Computed values

1. Ba$_3$Ga$_3$N$_5$ [C2/c]: r²SCAN+rVV10 degree of elongation of the equilibrium particle shape 1.32, particle flatness (Wulff model) 1.17, dominant facet family's share of the equilibrium crystal shape (ECS) area 32 %, area-averaged γ of the equilibrium crystal shape (ECS) 0.96 J m-2, formation energy at a particle size of 5 nm -0.627 eV atom⁻¹, equilibrium crystal shape (ECS) sphericity Ψ 0.89
2. Hf$_3$Te [I-4]: r²SCAN+rVV10 (remark: with most of the surface rearranged) degree of elongation of the equilibrium particle shape 1.34, particle flatness (Wulff model) 1, dominant facet family's share of the equilibrium crystal shape (ECS) area 66 %, area-averaged γ of the equilibrium crystal shape (ECS) 1.20 J m-2, formation energy at a particle size of 5 nm -0.195 eV atom⁻¹, equilibrium crystal shape (ECS) sphericity Ψ 0.86
3. permingeatite (Cu$_3$SbSe$_4$): r²SCAN+rVV10 degree of elongation of the equilibrium particle shape 1, particle flatness (Wulff model) 1.05, dominant facet family's share of the equilibrium crystal shape (ECS) area 50 %, area-averaged γ of the equilibrium crystal shape (ECS) 0.445 J m-2, formation energy at a particle size of 5 nm -0.137 eV atom⁻¹, equilibrium crystal shape (ECS) sphericity Ψ 0.94
4. ruthenia [Pa-3]: DFT-r2SCAN degree of elongation of the equilibrium particle shape 1, particle flatness (Wulff model) 1, area-averaged γ of the equilibrium crystal shape (ECS) 1.524 J m-2, formation energy at a particle size of 5 nm -1.000 eV atom⁻¹
5. Al3Nd2Ge [Pmm2, orthorhombic]: r²SCAN+rVV10 degree of elongation of the equilibrium particle shape 1.02, particle flatness (Wulff model) 1.041, area-averaged γ of the equilibrium crystal shape (ECS) 1.31 J m-2, formation energy at a particle size of 5 nm -0.424 eV atom⁻¹, equilibrium crystal shape (ECS) sphericity Ψ 0.94
6. alpha-strontium metasilicate: r²SCAN+rVV10 degree of elongation of the equilibrium particle shape 1.31, particle flatness (Wulff model) 1.09, dominant facet family's share of the equilibrium crystal shape (ECS) area 23 %, area-averaged γ of the equilibrium crystal shape (ECS) 0.99 J m-2, formation energy at a particle size of 5 nm -3.192 eV atom⁻¹, equilibrium crystal shape (ECS) sphericity Ψ 0.908
7. Rh$_2$Sc$_7$Te$_2$ [Imm2]: r²SCAN+rVV10 degree of elongation of the equilibrium particle shape 1.34, particle flatness (Wulff model) 1.01, dominant facet family's share of the equilibrium crystal shape (ECS) area 40 %, area-averaged γ of the equilibrium crystal shape (ECS) 1.15 J m-2, formation energy at a particle size of 5 nm -0.702 eV atom⁻¹, equilibrium crystal shape (ECS) sphericity Ψ 0.93
8. GeIn$_4$Sb$_2$Te [I-42m]: DFT-r2SCAN degree of elongation of the equilibrium particle shape 1.05, particle flatness (Wulff model) 1, dominant facet family's share of the equilibrium crystal shape (ECS) area 56 %, area-averaged γ of the equilibrium crystal shape (ECS) 0.47 J m-2, formation energy at a particle size of 5 nm -0.117 eV atom⁻¹, equilibrium crystal shape (ECS) sphericity Ψ 0.93
9. HfNZr$_2$ [Cmc2$_1$]: r²SCAN+rVV10 degree of elongation of the equilibrium particle shape 1.02, particle flatness (Wulff model) 1.105, dominant facet family's share of the equilibrium crystal shape (ECS) area 34 %, area-averaged γ of the equilibrium crystal shape (ECS) 2.27 J m-2, formation energy at a particle size of 5 nm -0.749 eV atom⁻¹, equilibrium crystal shape (ECS) sphericity Ψ 0.95
10. NiO$_3$PScSr$_2$ [P4/nmm]: DFT-r2SCAN degree of elongation of the equilibrium particle shape 1, particle flatness (Wulff model) 1.01, dominant facet family's share of the equilibrium crystal shape (ECS) area 60 %, area-averaged γ of the equilibrium crystal shape (ECS) 0.94 J m-2, formation energy at a particle size of 5 nm -2.493 eV atom⁻¹, equilibrium crystal shape (ECS) sphericity Ψ 0.83
11. Ta3Ga2 [P4/mbm]: DFT-r2SCAN degree of elongation of the equilibrium particle shape 1, particle flatness (Wulff model) 1.01, dominant facet family's share of the equilibrium crystal shape (ECS) area 58.7 %, area-averaged γ of the equilibrium crystal shape (ECS) 2.50 J m-2, formation energy at a particle size of 5 nm -0.044 eV atom⁻¹, equilibrium crystal shape (ECS) sphericity Ψ 0.96
12. SiTaTi [Fddd]: DFT-r2SCAN degree of elongation of the equilibrium particle shape 1.01, particle flatness (Wulff model) 1.098, dominant facet family's share of the equilibrium crystal shape (ECS) area 23 %, area-averaged γ of the equilibrium crystal shape (ECS) 2.55 J m-2, formation energy at a particle size of 5 nm -0.368 eV atom⁻¹, equilibrium crystal shape (ECS) sphericity Ψ 0.96
13. LiSmCu2P2 [P-3m1]: DFT-r2SCAN degree of elongation of the equilibrium particle shape 1, particle flatness (Wulff model) 1.52, dominant facet family's share of the equilibrium crystal shape (ECS) area 48 %, area-averaged γ of the equilibrium crystal shape (ECS) 0.81 J m-2, formation energy at a particle size of 5 nm -0.805 eV atom⁻¹, equilibrium crystal shape (ECS) sphericity Ψ 0.85
14. Ti3SiC2 [P63/mmc]: DFT-r2SCAN degree of elongation of the equilibrium particle shape 1.37, particle flatness (Wulff model) 1, dominant facet family's share of the equilibrium crystal shape (ECS) area 46 %, area-averaged γ of the equilibrium crystal shape (ECS) 2.383 J m-2, formation energy at a particle size of 5 nm -0.697 eV atom⁻¹, equilibrium crystal shape (ECS) sphericity Ψ 0.93
15. ScSi$_2$Zr$_2$ [P4/mbm]: DFT-r2SCAN degree of elongation of the equilibrium particle shape 1.05, particle flatness (Wulff model) 1, dominant facet family's share of the equilibrium crystal shape (ECS) area 37 %, area-averaged γ of the equilibrium crystal shape (ECS) 1.84 J m-2, formation energy at a particle size of 5 nm -0.606 eV atom⁻¹, equilibrium crystal shape (ECS) sphericity Ψ 0.96
16. 4H-BaRuO3 [P63/mmc]: DFT-r2SCAN degree of elongation of the equilibrium particle shape 1.23, particle flatness (Wulff model) 1, dominant facet family's share of the equilibrium crystal shape (ECS) area 38 %, area-averaged γ of the equilibrium crystal shape (ECS) 1.07 J m-2, formation energy at a particle size of 5 nm -1.933 eV atom⁻¹, equilibrium crystal shape (ECS) sphericity Ψ 0.96
17. Al$_5$Ca$_4$Mg$_3$ [P6$_3$/mmc]: r²SCAN+rVV10 degree of elongation of the equilibrium particle shape 1, particle flatness (Wulff model) 1.07, dominant facet family's share of the equilibrium crystal shape (ECS) area 42 %, area-averaged γ of the equilibrium crystal shape (ECS) 0.95 J m-2, formation energy at a particle size of 5 nm -0.085 eV atom⁻¹, equilibrium crystal shape (ECS) sphericity Ψ 0.97
18. IrO$_4$Sn [Cmmm]: DFT-r2SCAN degree of elongation of the equilibrium particle shape 1.03, particle flatness (Wulff model) 1.42, dominant facet family's share of the equilibrium crystal shape (ECS) area 30 %, area-averaged γ of the equilibrium crystal shape (ECS) 1.632 J m-2, formation energy at a particle size of 5 nm -1.163 eV atom⁻¹, equilibrium crystal shape (ECS) sphericity Ψ 0.92
19. IIrNd [R-3m]: rev-vdW-DF2 degree of elongation of the equilibrium particle shape 1, particle flatness (Wulff model) 8.92, dominant facet family's share of the equilibrium crystal shape (ECS) area 81 %, area-averaged γ of the equilibrium crystal shape (ECS) 0.26 J m-2, equilibrium crystal shape (ECS) sphericity Ψ 0.47
20. Cu$_2$O$_2$Sr [I4$_1$/amd]: DFT-r2SCAN degree of elongation of the equilibrium particle shape 1.08, particle flatness (Wulff model) 1, dominant facet family's share of the equilibrium crystal shape (ECS) area 56 %, area-averaged γ of the equilibrium crystal shape (ECS) 0.82 J m-2, formation energy at a particle size of 5 nm -1.424 eV atom⁻¹, equilibrium crystal shape (ECS) sphericity Ψ 0.90
21. BaGe$_3$Mg$_4$ [P4/mmm]: r²SCAN+rVV10 degree of elongation of the equilibrium particle shape 1, particle flatness (Wulff model) 1.23, dominant facet family's share of the equilibrium crystal shape (ECS) area 53 %, area-averaged γ of the equilibrium crystal shape (ECS) 0.88 J m-2, formation energy at a particle size of 5 nm -0.331 eV atom⁻¹, equilibrium crystal shape (ECS) sphericity Ψ 0.92
22. As$_2$HgSn [I-42d]: r²SCAN+rVV10 degree of elongation of the equilibrium particle shape 1.03, particle flatness (Wulff model) 1, area-averaged γ of the equilibrium crystal shape (ECS) 0.574 J m-2, formation energy at a particle size of 5 nm 0.091 eV atom⁻¹, equilibrium crystal shape (ECS) sphericity Ψ 0.96
23. Ge$_3$O$_8$Zn$_2$ [P4$_3$32]: DFT-r2SCAN degree of elongation of the equilibrium particle shape 1, particle flatness (Wulff model) 1, area-averaged γ of the equilibrium crystal shape (ECS) 1.17 J m-2, formation energy at a particle size of 5 nm -1.679 eV atom⁻¹, equilibrium crystal shape (ECS) sphericity Ψ 0.95
24. antiperovskite InMn$_3$N: r²SCAN+rVV10 degree of elongation of the equilibrium particle shape 1, particle flatness (Wulff model) 1, dominant facet family's share of the equilibrium crystal shape (ECS) area 59 %, area-averaged γ of the equilibrium crystal shape (ECS) 1.355 J m-2, formation energy at a particle size of 5 nm -0.224 eV atom⁻¹, equilibrium crystal shape (ECS) sphericity Ψ 0.93